Calculations on AlHMe2 adsorbed on Ru(0001), with a quarter layer of O in hcp hollows (2×2) (adsorbed without dissociation, 0.99/nm²) with rev-vdW-DF2 (remark: not checked against measurements; partly dissociated, with a bond stretched by over 18%; counts from the monomer, though the vapour can be largely dimers; at best metastable, as a reacted form is lower in r2SCAN+rVV10) yield a ΔE_ads (negative means binding) of -2.53 eV.
With RPBE-D3//r2SCAN+rVV10, we obtain for benzaldehyde adsorbed on hydroxylated monoclinic HfO2(-111), with 2.3 terminal OH and 2.3 bridging OH per nm² (coverage 0.76 per nm², intact) (remark: not checked against measurements) a ΔE_ads (negative means binding) of -1.12 eV.
With optB88-vdW//rev-vdW-DF2, we obtain for Mo(N(CH3)2)4 adsorbed on Mo(110) precovered with 11.4 Si per nm² (1.75 nm² cell) (remark: the same calculation in rev-vdW-DF2 missed its lab check on clean surfaces; includes a transfer of charge that depends on the cell, and is probably overstated) a binding energy to the surface (negative if bound) of -1.65 eV.
With HSE06-D3//r2SCAN+rVV10, we obtain for XeF2 adsorbed on α-cristobalite SiO2(101) with 2.4 × 10¹⁴ OSiMe3 and 2.4 × 10¹⁴ OH per cm² (adsorbed without dissociation, 0.61/nm²) (remark: not checked against measurements; distant slab atoms move, so it may depend on the cell's size; one of several forms of this termination; at best metastable, as a reacted form is lower in r2SCAN+rVV10) a ΔE_ads (negative means binding) of -0.55 eV.
Calculations on acetone adsorbed on Si(100)-(2×1), with one OH and one H on each dimer, and every OH on the same side of the row (adsorbed without dissociation, 0.85/nm²) with r2SCAN+rVV10 (remark: not checked against measurements; at best metastable, as a reacted form is lower in r2SCAN+rVV10) yield a ΔE_ads (negative means binding) of -0.72 eV.
Calculations on SiCl2 on fluorinated α-Al2O3(0001), bridging F density 15.3 × 10¹⁴ cm⁻² (adsorbed without dissociation, 0.73/nm²) with RPBE-D3//r2SCAN+rVV10 (remark: not checked against measurements) yield a ΔE_ads (negative means binding) of -0.31 eV.
Calculations on SiMe3Cl adsorbed on amorphous Si3N4 with 4.3 NH2 and 4.3 NH per nm² (adsorbed without dissociation, 0.86/nm²) with ωB97M-V//r2SCAN+rVV10 (remark: not checked against measurements; one small patch, and a learned potential made the glass; the surface is metastable, as it has a lower form) yield a ΔE_ads (negative means binding) of -0.59 eV.
With HSE06-D3//r2SCAN+rVV10, we obtain for HCOOH/r-SnO2(110) (clean) (adsorbed without dissociation, 0.78/nm²) (remark: depends on the slab's thickness; at best metastable, as a reacted form is lower in r2SCAN+rVV10) a ΔE_ads (negative means binding) of -1.42 eV.